Simulation summary

trinickel silicide (Ni3Si) in Fm-3m (with the lattice vectors of Mn3Si) was studied in HSE06, where its calculated band gap equals 0.0 eV. Experiment gives unstrained Ni3Si (Pm-3m) a band gap of 0 eV (metallic, no gap). titanium vanadium oxide (TiVO4) in Pmc2_1 was studied in PBEsol, where its magnetization M equals 0.2 μB per atom. Within PBEsol+D3, Si3Ge5O16 in P1 (at 6 GPa) is found to have a hole effective mass (harmonic mean over directions) of 3.572 mₑ. Within HSE06@PBE, ordered CdSe0.75Te0.25 in Cm (biaxially strained by +1.2% in the (100) plane) is found to have a calculated minimum vertical band gap of 1.113 eV.